Simulation summary

1. BeGaBO4 (R3): DFT (r2SCAN) bulk modulus B 204 GPa
2. Cr1 O4 Ta1 (P2/m): r2SCAN+U cell volume per atom 11.3 Å3/atom
3. Ag2MgSiTe4 (Pmn21): DFT (r2SCAN) ΔH_f -0.34 eV/atom
4. Cu3 O11 Ta3 Ti1 (C2/c): r2SCAN+U shear modulus 89 GPa, E-modulus 236 GPa
5. B6 Mg1 Sc2 (R-3m): DFT (r2SCAN) density 3.33 g/cm³, cohesive energy of the solid 5.86 eV/atom, DOS(E_F) 0.223 per eV per atom
6. Fe1 Nb1 O4 (P2_12_12): HSE06, on the structure from r2SCAN+U, of the electrons alone, at long wavelengths refr. index 2.431, birefringence 0.102
7. N6 Ti1 Zn3 Zr2 (P31m): r2SCANh calculated lowest direct bandgap 3.13 eV, calculated electronic band gap E_g with SOC included 2.76 eV, density 6.03 g/cm³, formation energy with respect to competing phases 25 meV per atom
8. ZnPd3O7 (R-3), temperature: 300: hybrid DFT (HSE06) κ_L along the highest-κ_L direction (BTE, HSE06, 300 K) 58.79 W/m·K, isotopically pure mean κ_L at room temperature (HSE06, BTE) 43.91 W/m·K, fraction of the scattering of heat-carrying phonons arising from four-phonon (4ph) processes in an HSE06 Boltzmann transport calculation at room temperature 6.0 %, thermal-conductivity-weighted median phonon mean free path at room temperature from HSE06 BTE calculations 294.6 nm, lattice thermal conductivity κ_a at room temperature (Boltzmann transport, HSE06 hybrid functional) 58.79 W/m·K, lattice contribution to the thermal conductivity along b at room temperature (Boltzmann transport, HSE06 hybrid functional) 58.79 W/m·K
9. Sc(OCN)(OH)2 (Ima2): HSE06, of the electrons alone, at long wavelengths birefringence 0.198, refr. index 1.556
10. (210) Hf3 Ni2 Ta1 surface (Fd-3m), NM calculation: DFT (r2SCAN) surface energy 2.38 J/m2
11. (021) Al1 Hg2 K1 Te4 surface (C222_1): DFT (r2SCAN) surface energy 0.25 J/m2
12. In1 S1 (Pnnm), temperature: 300: Boltzmann equation in r2SCAN average κ_L at room temperature (BTE, r2SCAN) 6.08 W/m·K, lattice thermal conductivity along the least conductive direction at room temperature (BTE, r2SCAN) 3.11 W/m·K, lattice thermal conductivity anisotropy ratio κ_max/κ_min at room temperature (BTE, r2SCAN) 2.81, average relative linewidth ⟨Γ/ω⟩ at room temperature from the r2SCAN phonon Boltzmann equation 1.69 %, off-diagonal fraction κ_OD/κ_L at room temperature (BTE, r2SCAN) 1.27 %
13. PbPt4Rh3O8 (R-3m): DFT (r2SCAN) ΔH_f -0.61 eV/atom
14. Cs6Al4O8(O2) (Imm2): DFT (r2SCAN) bulk modulus B 21 GPa
15. As4 Ba1 Be2 Y2 (R-3m): r2SCAN+rVV10 shear modulus 43 GPa, E-modulus 107 GPa
16. Tm3Mg11 (Immm), (141) surface: DFT (r2SCAN) surface energy 0.87 J/m2